DFT results

HSE06 hybrid DFT run on CrF₄ (310) (C2/c), F termination above half a layer of F, F, half a layer of F, F, F, Cr₂F, 2 F, half a layer of F, F, 2 Cr, 3 F, half a layer of F and F, from the bulk band edges finished: E_vac − E_CBM = 7.6 eV
r2SCAN+rVV10 with HSE06 band edges run on Sr₂SnS₄ (Ama2), La substitutional on Sr (LaSr), 4a (0, 0, 0), allowed μi giving the lowest defect ΔHf (remark: further charges may be stable) finished: energy of defect formation with the Fermi level at the gap centre = 0.22 eV
HSE06 hybrid DFT run on ferroelectric orthorhombic HfO₂, Si substitutional on Hf paired with a Si substitutional on Hf (SiHf–SiHf) (remark: the host may rearrange around Si_Hf–Si_Hf(+2)) finished: pair binding energy (Fermi level at the host's own trapped hole's level, positive if bound) = 0.74 eV
r2SCAN meta-GGA run on BaZnSn₂ (001) (Cmcm), BaZnSn₂ termination above BaZnSn₂ finished: surface energy per unit area = 0.6 J m⁻²